When As₂BaCuIr (I4̄m2, #119) is calculated with PBE, the electronic DOS in a window of about ±0.4 eV centered on the Fermi energy is 0.667 states/eV per atom.
We ran PBEsol on ordered MoS₁.₅Te₀.₅ (Ima2, #46) (constrained to the Sn₂S₃Te lattice) and found that its electronic DOS in a window of about ±0.4 eV centered on the Fermi energy is 0.760 states/eV per atom, its spin polarization P close to the Fermi level is -0.06 % and its maximum local spin moment is 0.373 μB.
When Al₃C₄Ti₂ (P6₃/mmc, #194) (constrained to the Zr₂Al₃C₄ lattice) is calculated with PW91, the electronic DOS in a window of about ±0.4 eV centered on the Fermi energy is 0.189 states/eV per atom.
When C₇GePb₂Si₆ (P3m1, #156) (-1.2% (0001) biaxial strain) is calculated with rVV10, the electronic DOS in a window of about ±0.4 eV centered on the Fermi energy is 0.137 states/eV per atom.
We ran SCAN on Mo₂Ni₉Ti (R3m, #160) and found that its electronic DOS in a window of about ±0.4 eV centered on the Fermi energy is 0.796 states/eV per atom.
We ran r2SCAN on CHfMo₂N₂ (P3m1, #156) (pressurized to 2 GPa) and found that its electronic DOS in a window of about ±0.4 eV centered on the Fermi energy is 0.428 states/eV per atom.
When Pt4GeSi3 (Pmc21) (+2% uniaxial strain along [010]) is calculated with r2SCAN (remark: doubtful: the average over energy may be far from the value at the Fermi level itself, and can even change the other way), the electronic DOS in a window of about ±0.4 eV centered on the Fermi energy is 0.245 states/eV per atom.
When Ir₃O₈Rh (Cmmm, #65) ((001) plane strained biaxially by +2%, remaining dimensions unchanged) is calculated with vdW-DF, the electronic DOS in a window of about ±0.4 eV centered on the Fermi energy is 0.558 states/eV per atom, the elastic strain energy is 13.20 meV per atom and the average in-plane stress (tensile positive) is 8.976 GPa.
When NbW2MoS8 (Pmm2) is calculated with PBE+D3(BJ), the electronic DOS in a window of about ±0.4 eV centered on the Fermi energy is 0.229 states/eV per atom.
We ran PBEsol on MoAl12 (Im-3) and found that its electronic DOS in a window of about ±0.4 eV centered on the Fermi energy is 0.319 states/eV per atom.
We ran GFN1-xTB (tight binding) on MoPtS₄ (P3̄m1, #164) (-2% uniaxial deformation along [0001]) and found that its electronic DOS in a window of about ±0.4 eV centered on the Fermi energy is 0.402 states/eV per atom.
We ran PBEsol on Nb₂O₉Pb₃Sn (P4mm, #99) and found that its electronic DOS in a window of about ±0.4 eV centered on the Fermi energy is 0.215 states/eV per atom.
When CoFe₂Mn (P4/mmm, #123) is calculated with PBEsol (remark: doubtful), the electronic DOS in a window of about ±0.4 eV centered on the Fermi energy is 1.357 states/eV per atom, the spin polarization P close to the Fermi level is -8.67 % and the maximum local spin moment is 2.211 μB.
We ran PBE+D3(BJ) on PtSe₈TaW₂ (P6̄m2, #187) and found that its electronic DOS in a window of about ±0.4 eV centered on the Fermi energy is 0.405 states/eV per atom.
When Nb2Se5 (Pmm2) is calculated with PBEsol, the electronic DOS in a window of about ±0.4 eV centered on the Fermi energy is 0.478 states/eV per atom.
We ran PBEsol on VSn3S8 (P2/m) (-1.6% uniaxial strain along [010]) and found that its electronic DOS in a window of about ±0.4 eV centered on the Fermi energy is 0.323 states/eV per atom, its spin polarization P close to the Fermi level is 43.37 % and its maximum local spin moment is 0.691 μB.